Task: estimate the ωB97X-D3(BJ) result for the reaction of SiCl(CH3)(NH2)2 with NH3 to form SiCl(NH2)3 and CH4 in the gas phase.
Answer: Si–C interatomic distance for the bond that reacts in the first reactant 1.86 Å, Si–C Mayer bond order in the first reactant (reacting bond) 1.15, Hirshfeld charge q_Si in reactant 1 0.43 e, R_H–N (reacting bond in reactant 2) 1.01 Å and Mayer bond order (MBO) of the reactive H–N bond in the second reactant 1.00

Q: What does ωB97X-D3(BJ) give for SiH(CH3)2(N(CH3)2) + Al(CH3)3 → Si(CH3)3(N(CH3)2) + AlH(CH3)2 (gas phase, ligand exchange)?
A: The length of the new silicon–carbon bond in the first reaction product is 1.88 Å, the Si–C Mayer bond order in the first product (new bond) is 1.14, the Hirshfeld partial charge on the Si atom of the first product is 0.41 e, the interatomic distance R(Al-H) of the newly created bond in the second product is 1.59 Å, the Mayer bond order (MBO) of the newly formed Al–H bond in the second product is 0.94 and the Hirshfeld partial charge q(Al) in the second product is 0.55 e.

Q: What does B3LYP-D4/C-PCM give for the second intermediate in the aqueous cleavage of the Si-C bond of SiF3-CH=CH2 (a cluster model of a low-k film, as made or after a plasma) by HF2⁻ (3 further explicit waters, etchant at 1 mol/L, associative path; at this point: adduct)?
A: The length of the Si–C bond to the leaving group is 1.908 Å.

Q: What does B3LYP-D4/C-PCM give for the intermediate in the aqueous cleavage of the Si-C bond of Si(OH)3-CH3 (a cluster model of a low-k organosilicate) by OH⁻ (4 further explicit waters, etchant at 1 mol/L, associative path; at this point: adduct)?
A: The length of the Si–C bond to the leaving group is 1.889 Å.

Task: estimate the B3LYP-D4/C-PCM result for the transition state in the aqueous cleavage of the Si-C bond of Si(OH)3-CH3 (a cluster model of a low-k organosilicate) by water (4 further explicit waters, in pure water, direct path with no adduct; at this point: Si-O forms, Si-C breaks and 2 H transfers).
Answer: length of the Si–C bond to the leaving group 2.508 Å, abs(ν_imag) 1123 cm⁻¹, internuclear distance of the nascent Si–O bond 1.705 Å and angle between the forming bond and the leaving-group bond 173 deg